DFT results

Q: What does r2SCAN give for CuAl (Pm-3m) (+2.4% biaxial strain in the (001) plane) (remark: without LO-TO splitting)?
A: The highest Γ-point phonon frequency is 263 cm-1.

Task: estimate the r2SCAN-L result for PbBeSb₂ (I4̄2d, #122) (+2% biaxial (100) strain at constant perpendicular cell length).
Answer: near-Fermi-level density of states (DOS, window half-width ≈ 0.2 eV) 0.124 states/eV per atom, strain energy 6.790 meV per atom and average in-plane stress (σxx + σyy)/2 (tensile > 0) 1.801 GPa

Q: What does PBEsol give for RhPt₃ (Pm3̄m, #221) (remark: without LO-TO splitting)?
A: The highest Γ-point phonon frequency is 211 cm-1.

Q: What does HSE03 give for MoWPt8 (P4/m)?
A: The theoretical E_gap is 0.00 eV.